Computed values

Al_Hf point defect in Pca21-HfO2, located at the 90° domain wall (head-to-tail configuration, wall plane (011)), twinned by (a,c,b) so that b and c swap, net defect charge -1, site (0, 0, 0) of the nonpolar prototype cell, 74 Å² of domain wall for each defect, wall propagation with oxygens staying within their cation tetrahedra; LDA on r2SCAN+rVV10 geometries (remark: not checked against measurements); domain-wall propagation barrier in the absence of the defect, at equal wall area 0.088 eV
Kr + Rh system (two neutral atoms in free space), lowest-lying state found, measured from the free-atom dissociation limit; scalar-relativistic LDA (remark: not checked against measurements); energy relative to the separated atoms at R = 1.3 Å 45.37 eV; energy relative to the separated atoms at R = 1.4 Å 28.63 eV; energy relative to the separated atoms at R = 1.5 Å 17.86 eV; energy relative to the separated atoms at R = 1.6 Å 10.91 eV; energy relative to the separated atoms at R = 1.8 Å 3.495 eV; energy relative to the separated atoms at R = 2 Å 0.391 eV
A-La2O3, La-site Ni (Ni(La)); G₀W₀@r2SCAN + r2SCAN relaxation energies (remark: less sure for a partly filled d or f shell; r2SCAN misplaces the host's 4f levels; the host's gap may be too narrow; not converged with the cell's size; not checked against measurements); E(2−/3−) - E_VBM 4.45 eV
the transition state of the gas-phase ligand exchange BCl3 + SiH2Cl2 → BHCl2 + SiHCl3, singlet path; ωB97X-D3(BJ); d(Si–Cl) of the forming bond 2.39 Å; Mayer bond order of the forming Si-Cl bond 0.55